Task: estimate the DFT-PBE result for tetragonal ordered Zr0.5Ti0.5C in P4/mmm, No. 123.
Answer: DOS within ~0.2 eV of E_F 0.157 states/eV per atom and average v_F 5.013 10⁵ m/s

Task: estimate the WC result for a (001) film of VW2 (about 13 Å thick ({110} on the underlying cubic axes)).
Answer: DOS within ~0.2 eV of E_F 0.695 states/eV per atom

Q: What does DFT-PBE give for the (100) facet of orthorhombic CoWP in Pnma, No. 62 (11.6 Å slab)?
A: The DOS within ~0.2 eV of E_F is 0.787 states/eV per atom.

Q: What does DFT-PBEsol give for the (001) surface of rock-salt ZrN in Fm-3m (9.1 Å film)?
A: The DOS within ~0.2 eV of E_F is 0.440 states/eV per atom.

Q: What does DFT (LDA) give for the (001) facet of cubic NbAl12 in Im-3, No. 204 (3.8 Å slab)?
A: The DOS within ~0.2 eV of E_F is 0.695 states/eV per atom.

Q: What does DFT-r2SCAN give for D019 WIr3 in P63/mmc, No. 194 (remark: doubtful)?
A: The DOS within ~0.2 eV of E_F is 0.596 states/eV per atom.

Task: estimate the DFT-PBE result for the (001) facet of orthorhombic NbWMo in Cmcm, No. 63 (6.8 Å slab).
Answer: DOS within ~0.2 eV of E_F 1.150 states/eV per atom

Task: estimate the DFT-PBE result for orthorhombic PtSi.
Answer: DOS within ~0.2 eV of E_F 0.232 states/eV per atom

Task: estimate the PW91 result for the (101) surface of L10 TiGa in P4/mmm (9.1 Å film).
Answer: DOS within ~0.2 eV of E_F 1.055 states/eV per atom

Q: What does r²SCAN+rVV10 give for the (10-10) facet of rhombohedral CoPd in R-3m, No. 166 (6.2 Å slab)?
A: The DOS within ~0.2 eV of E_F is 0.877 states/eV per atom, the near-E_F spin polarization is -68.41 % and the largest local magnetic moment (spin contribution) is 2.153 μB.

Task: estimate the DFT-PBEsol result for the (0001) facet of hexagonal NbSi2 (6.6 Å slab).
Answer: DOS within ~0.2 eV of E_F 0.887 states/eV per atom

Task: estimate the DFT-PBEsol result for the (10-10) facet of hexagonal Ru2B3 in P63/mmc, No. 194 (7.5 Å slab).
Answer: DOS within ~0.2 eV of E_F 0.407 states/eV per atom

Task: estimate the DFT-PBEsol result for trigonal PdPtSbBi in P3m1, No. 156.
Answer: DOS within ~0.2 eV of E_F 0.530 states/eV per atom and average v_F 7.233 10⁵ m/s

Q: What does DFT-PBE give for trigonal Ga3AsSb2 in P3m1, No. 156 (remark: doubtful)?
A: The DOS within ~0.2 eV of E_F is 0.035 states/eV per atom.

Task: estimate the DFT-PBEsol result for the (11-20) facet of trigonal Y3Si2I in P-3m1, No. 164 (6.2 Å slab).
Answer: DOS within ~0.2 eV of E_F 0.942 states/eV per atom

Task: estimate the DFT-PBE result for a (001)-oriented slab of MoPt2 (t ≈ 12 Å, outermost Pt atoms replaced with Pd).
Answer: DOS within ~0.2 eV of E_F 0.931 states/eV per atom